DFT results

We ran r2SCAN on the (110) surface plane of tetrataenite (NiFe) (5.2-Å-thick slab) (remark: doubtful: it includes the strain energy of another functional's geometry) and found that its γ_surf is 2.6 J/m2.

When the (100) surface plane of HfTiGeSi3 [C2] (4.3-Å-thick slab) is calculated with PBEsol, the γ_surf is 1.7 J/m2.

When the (0001) surface plane of dhcp cobalt metal (4.0-Å-thick slab) is calculated with AM05 (remark: doubtful: it includes the strain energy of another functional's geometry), the γ_surf is 2.8 J/m2. Experimentally, Co (phase not stated) has a mean surface energy of 2.282 J/m² (high temperature, printed temperature unit doubtful).

We ran r2SCAN on the (0001) surface of InCu3O2 [R-3m] (13.0 Å film) and found that its γ_surf is 0.1 J/m2.

We ran PBEsol on the (101) surface plane of ThCr2Si2-type BaRu2As2 (7.9-Å-thick slab) (remark: doubtful: it includes the strain energy of another functional's geometry) and found that its γ_surf is 1.5 J/m2.

When the (11-20) surface plane of In3Ga2P2As3 [R3m] (6.3-Å-thick slab) is calculated with MACE-MPA-0+D3(BJ) (machine-learned potential), the γ_surf is 0.7 J/m2.

We ran PBE on the (11-20) surface plane of CuPt-type PtAg (9.7-Å-thick slab) (remark: doubtful: it includes the strain energy of another functional's geometry) and found that its γ_surf is 1.6 J/m2.

We ran PBEsol on the (100) surface of Mn2CuSn [Ama2] (8.6 Å film) and found that its γ_surf is 1.4 J/m2.

We ran PBEsol on the (111) surface plane of Na2PtH6 [Fm-3m] (12.5-Å-thick slab) and found that its γ_surf is 0.2 J/m2.

We ran PET-OMat-S (machine-learned potential) on the (110) surface of Al2Ru [Fm-3m] (6.1 Å film) and found that its γ_surf is 1.4 J/m2.

When the (11-20) surface plane of WMoC [R3m] (4.5-Å-thick slab) is calculated with optB88-vdW (remark: doubtful: it includes the strain energy of another functional's geometry), the γ_surf is 3.4 J/m2.

When the (0001) surface plane of carbon dioxide [P3_121] (6.1-Å-thick slab) is calculated with r2SCAN (remark: doubtful: it includes the strain energy of another functional's geometry), the γ_surf is -0.8 J/m2.

We ran PBE on the (010) surface plane of Ta3CN2 [Amm2] (13.8-Å-thick slab) and found that its γ_surf is 3.0 J/m2.

We ran PBEsol on the (110) surface plane of V2CN [P4/mmm] (4.1-Å-thick slab) (remark: doubtful: it includes the strain energy of another functional's geometry) and found that its γ_surf is 1.6 J/m2.

When the (11-20) surface plane of CSi3 [P3m1] (5.1-Å-thick slab) is calculated with PBE, the γ_surf is 0.9 J/m2.

When the (001) surface plane of pyrite-type germanium(IV) oxide (4.8-Å-thick slab) is calculated with PBEsol+D3 (remark: doubtful: it includes the strain energy of another functional's geometry), the γ_surf is 1.5 J/m2.

When the (100) surface plane of Ga2AlP3 [Imm2] (5.8-Å-thick slab) is calculated with PBEsol, the γ_surf is 1.0 J/m2.

We ran PBEsol on the (11-20) surface plane of Zn2SeTe [R3m] (4.1-Å-thick slab) and found that its γ_surf is 0.3 J/m2.

We ran PET-OMat-S (machine-learned potential) on the (11-20) surface of PdAgCuIn [P3m1] (4.6 Å film) and found that its γ_surf is 0.8 J/m2.

When the (11-20) surface plane of GaAlP2 [P3m1] (9.6-Å-thick slab) is calculated with PET-OMat-S (machine-learned potential), the γ_surf is 0.7 J/m2.

When the (11-20) surface plane of Pb4SnSe4Te [R3m] (6.5-Å-thick slab) is calculated with PW91 (remark: doubtful: it includes the strain energy of another functional's geometry), the γ_surf is 0.4 J/m2.

We ran PBEsol on the (010) surface plane of CdCuGe [Ima2] (9.5-Å-thick slab) and found that its γ_surf is 1.0 J/m2.

We ran PET-OMat-S (machine-learned potential) on the (10-10) surface plane of CaGa2 [P6_3/mmc] (7.7-Å-thick slab) and found that its γ_surf is 1.2 J/m2.

When the (100) surface of Ba2PbAs2 [Cmc21] (8.9 Å film) is calculated with PBEsol, the γ_surf is 0.6 J/m2.

When the (11-20) surface plane of GaAlO3 [R3c] (7.3-Å-thick slab) is calculated with vdW-DF (remark: doubtful: it includes the strain energy of another functional's geometry), the γ_surf is 1.7 J/m2.

We ran PBEsol on the (010) surface plane of Zr2Ti2VN5 [Imm2] (4.4-Å-thick slab) and found that its γ_surf is 1.4 J/m2.

When the (100) surface plane of SrCaTi2O6 [I-42m] (10.8-Å-thick slab) is calculated with rigid-ion Morse (force field), the γ_surf is 1.6 J/m2.

We ran PBE on the (100) surface plane of TiAl3-type VPt3 (7.7-Å-thick slab) (remark: doubtful: it includes the strain energy of another functional's geometry) and found that its γ_surf is 2.2 J/m2.

When the (11-20) surface plane of InGaBP3 [P3m1] (5.6-Å-thick slab) is calculated with PBEsol, the γ_surf is 0.6 J/m2.

We ran PBE on the (001) surface of FeSb2 [Pnnm] (5.0 Å film) and found that its γ_surf is 0.8 J/m2.

We ran optB88-vdW on the (110) surface plane of CsCl-type nickel monoaluminide (12.3-Å-thick slab) and found that its γ_surf is 1.7 J/m2.

When the (100) surface of Hf5C2N3 [R-3m] (5.6 Å film) is calculated with PBE, the γ_surf is 3.4 J/m2.